Calculated properties

Si(100)-(2×1), with one F on each dimer atom, surface Si atom (bonded to F and 3 Si, and to N of the adsorbate; 1.2 Å below the adsorbate-free surface's top heavy atom) beside intact adsorbed Zr(NMe2)4, coverage 0.85 per nm²
functional: r2SCAN ΔSCF on r2SCAN+rVV10 geometries
remark: its lab check passed, but had no case like this; at best metastable, as a reacted form is lower
Si 2p3/2 core ionization energy (relative to the vacuum level of the surface with no adsorbate, calibrated using one experimental peak): 106.69 eV
Si 2p3/2 CLS relative to the substrate component: 1.15 eV
ΔBE_initial(Si 2p3/2) vs. substrate peak: 0.87 eV
final-state term of ΔEB(Si 2p3/2) relative to the substrate peak: 0.28 eV